Task: estimate the HSE06 ΔSCF on r²SCAN+rVV10 geometries result for a C atom (in C12H33N4Ti; bonded to 3 H and N; one of 4 alike) of reacted Ti(NEtMe)4 (turned into C12H33N4Ti (with H from the slab, on O)) on α-cristobalite SiO2(101) surface with 4.9 single silanol groups per nm² (adsorbate coverage of 0.61 per nm²) (remark: its lab check passed, but had no case like this; other products may be lower).
Answer: BE(C 1s) relative to E_vac of the surface prior to adsorption (single-line experimental calibration) 290.77 eV